Simulation summary

- Al(hfac) adsorbed on Ru(0001), hfac: hexafluoroacetylacetonate: optB88-vdW//rev-vdW-DF2 (remark: the same calculation in rev-vdW-DF2 missed its lab check) formation energy w.r.t. Al(s) + H2O(g) + CH4(g) + HF(g) + H2(g) 5.34 eV